Calculated properties

1. cubic AlSc (space group Pm-3m), randomly located scandium vacancy defects (V_Sc), 12% of Sc sites, equivalent to 6.1 per 100 total lattice sites: LDA on PBEsol geometries density of states at the Fermi level 0.55 states/(eV atom)
2. Rh + Cs system (two neutral atoms in free space), lowest-energy state found, classical scattering from the repulsive branch, as a function of c.m. collision energy: scalar-relativistic CCSD(T) (remark: not checked against measurements) momentum-transport cross section for collisions at 100 eV 5.28 Å²
3. orthorhombic InAu5K3 (space group Imma), r²SCAN geometry, a < c < b setting: HSE06 + Boltzmann transport with a constant relaxation time (remark: the same calculation in r2SCAN missed its lab check on Hall coefficients for a constant mean free path) ordinary Hall coefficient for B ∥ a and ω_cτ ≪ 1 at 295 K (R_H < 0 for electrons) -17.6 ×10⁻¹⁰ m³/C, ordinary R_H at 295 K (H ∥ b, low-field limit, negative if electron-like) -7.19 ×10⁻¹⁰ m³/C, low-field ordinary Hall coefficient R_H at 295 K for B ∥ c -0.427 ×10⁻¹⁰ m³/C, direction-averaged ordinary low-field Hall coefficient R_H at 295 K (negative for electrons) -8.39 ×10⁻¹⁰ m³/C
4. Ru(0001) surface covered by disordered RuO2 with 3.8 OH/nm² (Ru native-oxide model), reaction Hacac → C5H7O2* + H* (by C-H scission; Hacac = acetylacetone (enol)), cell footprint 1.57 nm²: RPBE//r2SCAN+rVV10 (remark: not checked against measurements; its electronic state is in doubt; one patch of a glass that a learned potential made) energy of the adsorbed products relative to the separated reactants 1.05 eV
5. non-crystalline InGaZnO4, O atom (neighbours Ga at 1.85 Å (which has 4 O), Zn at 1.94 Å (4 O), Zn at 1.98 Å (4 O); 2.39 Å from the defect) at interstitial H (charge 0; as H on metal; nearest metals Zn at 2.0 Å, Ga at 2.3 Å, Ga at 2.5 Å, Zn at 2.6 Å and Zn at 2.7 Å): HSE06 on r2SCAN geometries (remark: a learned potential made the glass; the structure isn't a minimum in HSE06; this form is never the stable one in HSE06) ¹⁷O isotropic hyperfine coupling constant -21.0 MHz, principal value of A(¹⁷O) with the smallest magnitude -11.3 MHz, intermediate-magnitude principal value of the ¹⁷O hyperfine tensor -11.8 MHz, ¹⁷O hyperfine principal value (largest in magnitude) -39.8 MHz
6. Ir adatom on suspended single-layer 1H-MoS2 with a single Nb_Mo substitution: rev-vdW-DF2 on r2SCAN+rVV10 geometries (remark: the same calculation in r2SCAN+rVV10 missed its lab check) E_b at the lowest-energy site, relative to the free atom (positive = bound) 4.22 eV, energy at the penetration transition state, referenced to the free atom -1.24 eV, energy at the most stable site relative to an adatom on the pristine sheet -0.76 eV, E_TS for penetration vs. adatom on the pristine sheet 2.22 eV
7. gas-phase reaction Ta(NtBu)(NEt2)3 + NH3 → Ta(NtBu)(NH2)(NEt2)2 + HNEt2: PBE0-D3(BJ) magnitude of the imaginary vibrational frequency at the first-order saddle point 1287 cm⁻¹, interatomic distance between nitrogen and hydrogen in the transition state, for the bond that breaks 1.281 Å, interatomic distance between tantalum and nitrogen in the transition state, for the bond that breaks 2.290 Å, forming N-H bond length in the transition state 1.305 Å, forming Ta-N bond length in the transition state 2.268 Å
8. the reaction MoCp2* → Mo(Cp)* + (Cp)* on Si-terminated tetragonal MoSi2(112): r2SCAN+rVV10//rev-vdW-DF2 (remark: the same calculation in rev-vdW-DF2 missed its lab check; the saddle is mainly another motion than the bond's breaking) activation energy from the adsorbed reactant 0.41 eV
9. Zn_Si in ScSi(010) (Sc-terminated, site depth 2.1 Å), axes c < a < b: BEEF-vdW on rescaled rev-vdW-DF2 geometries (remark: the same calculation in rev-vdW-DF2 missed its lab check on pure metals; run without spin, though it may be magnetic) substitutional energy of Zn at the Si site (μ_Zn and μ_Si from the pure solids) 0.94 eV
10. monoclinic hafnium oxide, P-for-Hf substitution (PHf), charge +1, C1 symmetry, local vibrational mode: the highest of 4: r2SCAN meta-GGA (remark: its lab check passed, but had no case like this) harmonic vibrational frequency 1028 cm⁻¹
11. a-InGaZnO (In:Ga:Zn = 2:1:1), In atom (bonded to 4 O; 3.79 Å from the defect) at an O vacancy (charge +2; the missing O was bonded to 2 In, 1 Ga and 1 Zn; nearest metals Zn at 2.2 Å, Ga at 2.4 Å, In at 2.4 Å, In at 2.6 Å and Zn at 3.5 Å): r2SCAN meta-GGA (remark: such values missed their lab check, which had only other elements; a learned potential made the glass) nuclear quadrupole interaction constant C_Q(¹¹⁵In) -257 MHz, asymmetry parameter of the nuclear quadrupole interaction 0.12
12. orthorhombic titanium disilicide (space group Fddd), free-standing (010) nanofilm (thickness 0.62 nm), a < b < c setting, 9 atomic planes, Si-terminated top and bottom, as-cut spacing of 0.72 Å to the next Ti plane: PBEsol on rescaled r2SCAN geometries density of states at the Fermi level 0.611 states/(eV atom)
13. OH/H-terminated Ge(100)-(2×1), one of each per dimer, with all OH groups on the same side of the dimer row, reaction O-H* + Ti(OiPr)4 → O-Ti(OiPr)3* + iPrOH (first ligand exchange), cell cross-section 1.28 nm² parallel to the surface: ωB97M-V//r2SCAN+rVV10 (remark: not checked against measurements) E_ads before reaction (negative = bound) -1.35 eV, reaction energy with both reactants and products at infinite separation -0.90 eV, reaction energy at the most stable site found, from separated reactants to separated products -0.97 eV, reaction energy excluding product desorption (separated reactants to adsorbed products) -1.45 eV, product desorption energy 0.55 eV
14. gas-phase dissociative ionization e⁻ + BMeCl → BMe + Cl⁺ + 2 e⁻: ωB97M-V//ωB97X-D3(BJ) (remark: not checked against measurements) thermodynamic energy threshold E_thr at 0 K 16.97 eV
15. C2H2/Rh(111): optB88-vdW//rev-vdW-DF2 (remark: the same calculation in rev-vdW-DF2 missed its lab check on binding energies) harmonic ΔG_ads at 200 °C, 10 Pa -1.48 eV, harmonic ΔG_ads at 300 °C, 10 Pa -1.22 eV, harmonic ΔG_ads at 400 °C, 10 Pa -0.97 eV
16. inward diffusive transport of P at the mixed Ni–Si termination of NiSi(111), axes b < a < c, 1.3 P atoms/nm², from its most stable site on the surface to that up to 2.15 Å deep: rev-vdW-DF2 (remark: not checked against measurements; the saddle leads to a state with a displaced host atom) pre-exponential factor at 300 °C 2.8e+12 s⁻¹
17. silicon-I, Pd–H complex (Pd_Si–H_i), q = +1: r2SCAN meta-GGA (remark: such values missed their lab check; one k-point can split like atoms by about 0.3 eV; the frozen core may make Si's shifts 10 to 20% too large) Si 2p binding energy shift relative to defect-free bulk in the initial-state approximation (single atom 1.9 Å from the defect centre) 0.61 eV, Si 2p binding-energy shift from the defect-free crystal in the initial-state approximation (average of 2 atoms 2.5 Å from the defect center) 0.67 eV, initial-state Si 2p BE shift vs. pristine bulk (one atom at 3.2 Å from the defect center, lower-valued of 2 distinct environments there) 0.13 eV, initial-state Si 2p core-level binding energy shift relative to the pristine crystal for an atom 3.2 Å from the defect center (higher value of 2 inequivalent site types at that distance) 0.22 eV, Si 2p binding-energy shift from the defect-free crystal in the initial-state approximation (average of 4 atoms 3.5 Å from the defect center) 0.35 eV, Si 2p binding-energy shift from the defect-free crystal in the initial-state approximation (average of 2 atoms 3.8 Å from the defect center) 0.24 eV
18. an O vacancy near the interface of amorphous Al2O3 on amorphous InGaZn4O7, 2.2 Å into the amorphous InGaZn4O7 from interface 1, at a site bonded to 4 Zn, Fermi level at the VBM of amorphous InGaZn4O7, against O2 molecules: HISS (remark: one site in one model; not checked against measurements) defect formation energy in charge state +1 2.19 eV, defect formation energy in charge state 0 4.44 eV
19. Cu-decorated Σ3 (111)[1-10] STGB of BCC Mo, substitutional (Mo replaced), solute loading 1.45 atoms per nm²: r2SCAN meta-GGA minimum Cu–Mo separation 2.43 Å, Q_Bader of solute Cu -0.67 e, Δδ_n (normal expansion, relative to clean GB) -0.10 Å
20. CF2 on θ = 0.25 ML O (hcp hollows, 2×2) on Ru(0001), molecular adsorbate, areal density 0.99 nm⁻²: r2SCAN+rVV10 (remark: not checked against measurements; a lower site may have been missed; at best metastable, as a reacted form is lower in r2SCAN+rVV10) adsorption energy (negative if bound) -2.83 eV
21. addition channel of the gas-phase MoO2F2 + CH3OH reaction leading to MoO(CH3O)(OH)F2: PBE0-D3(BJ)//ωB97X-D3(BJ) (remark: not checked against measurements) ΔH‡ (298 K, singlet path, vs. separated reactants) 38.1 kJ/mol
22. cubic LuAl2 (space group Fd-3m), Lu-on-Al antisite defect (LuAl): PBEsol + defect scattering theory (remark: not checked against measurements) specific residual resistivity (dilute limit) 36.8 μΩ cm per at.%
23. CH2CHCH2* dissociation to CH2CHCH* + H* over Si-precovered, Si-terminated CoSi2(111) (16.1 adatoms/nm²), 1.12 nm² of surface per periodic cell: rev-vdW-DF2 (remark: not checked against measurements) reaction energy E_rxn, non-interacting separate adsorbates 0.20 eV
24. polar orthorhombic (space group No. 29) HfO2 with Zr on 75% of cation sites, the dopants arranged to fill adjacent cation planes normal to c in turn, Zr24Hf8O64 simulation cell under stress-free conditions, homogeneous 180° switching through the Pbcm structure with oxygen crossing the metal-atom planes: HSE06 on r2SCAN+rVV10 geometries calculated bandgap energy (at the transition state) 5.60 eV